At the HISS level, Ca6Pt5Ag [Cmmm] shows a density of states within about 0.4 eV of the Fermi energy of 0.191 states/eV per atom.
At the HSE level, monoclinic Mg2HgSe3 [Cc, No. 9] shows a volume of 27.3 Å³/atom.
At the SevenNet-0 (machine-learned potential) level, the (1 0 0) face of tetragonal ZrTi3N4 [I4/mmm, No. 139] (8.6 Å thick film) shows a surface energy of 1.27 J m⁻².
According to AM05, a neutral vacant aluminum site in cubic La3AlO [Pm-3m, No. 221] (supercell size: 40 atoms) has a density of states within about 0.4 eV of the Fermi energy of 0.779 states/eV per atom.
At the vdW-DF-cx level, monoclinic CuTi2O5 [C2/c, No. 15] (remark: doubtful: the run may have ended in a false, metastable or unconverged electronic or spin state) shows a largest atomic spin magnetic moment of 0.001 μB.
At the PBEsol+DMFT level, an aluminum-on-iron substitution in tetragonal Ta4FeCu [P4/mcc, No. 124] (site fraction 1/4) shows a maximum long-time d-shell magnetic moment in the paramagnetic phase of 0.361 μB and a maximum instantaneous local moment of a d shell of 1.784 μB.
According to N12, a neutral vacant lanthanum site (17-fold site) in orthorhombic La5Si3O [Fmmm, No. 69] (supercell size: 36 atoms) has a density of states within about 0.4 eV of the Fermi energy of 0.781 states/eV per atom.
At the HSE level, a tin-on-titanium substitution in tetragonal Ti2In5 [P4/mbm, No. 127] (site fraction 1/8) (remark: doubtful: it includes the strain energy of another functional's geometry) shows an energy of substitution of 1.71 eV.
At the r²SCAN level, triclinic Sb2SnTeSe4 [P1, No. 1] (remark: doubtful: it includes the strain energy of another functional's geometry) shows a mixing energy relative to Sb2SnSe5 and Sb2SnTe5 in the P1 structure of 8.423 meV/atom.
At the r²SCAN level, the (0 0 1) face of tetragonal Sr4CaO5 [I4/m, No. 87] (5.1 Å thick film) shows a surface energy of 0.60 J m⁻².
According to GGA-PBEsol, the (11-20) surface of Ru5Rh [P-6m2] (8.1 Å film) has a work function Φ of 4.55 eV.
At the PET-OMat-S (machine-learned potential) level, the (101) surface of IrIn2 [I4/mcm] (10.7 Å film) shows a surface energy of 0.68 J m⁻².
According to r2SCAN+D4, a neutral Ga vacancy (site 1 of 4) in Ga4Al2N5P [Cm] (36-atom cell) (remark: doubtful: the moment doesn't fit the electron count, so bands are partly filled on this k-mesh) has a M_tot per cell of 1.186 μB and a largest atomic spin magnetic moment of 0.429 μB.
According to r²SCAN, tetragonal TiS2 [I41/amd, No. 141] has an a-axis lattice constant of 6.947 Å and a c-axis length of 9.783 Å.
At the DFT-LDA level, the (1 0 0) face of monoclinic ZrTiGeSi3 [C2, No. 5] (6.5 Å thick film) shows a density of states within about 0.2 eV of the Fermi energy of 0.610 states/eV per atom.
According to PET-OMat-S (machine-learned potential), tetragonal LiAgHgBr4 [I-4, No. 82] has a G_VRH of 4.26 GPa, a VRH-averaged elastic modulus E of 11.12 GPa, an elastic constant C11 of 13.32 GPa, an elastic constant C12 of 8.53 GPa, an elastic constant C13 of 7.86 GPa and an elastic constant C33 of 11.29 GPa.